According to r²SCAN+rVV10, a bilayer of α-In2Se3-type In2S3 (fourfold side up) on α-In2Se3-type In2S3 (fourfold side down) midway between AbBcA BaCcB and AbBcA CbAaC stacking (with +2% biaxial strain applied, stacking notation starts at the bottom, capitals mark anions) (remark: not checked against measurements) has an E − E(AbBcA BaCcB) of 25.18 meV per unit cell and a vertical separation between the closest atomic planes of neighboring layers of 3.102 Å.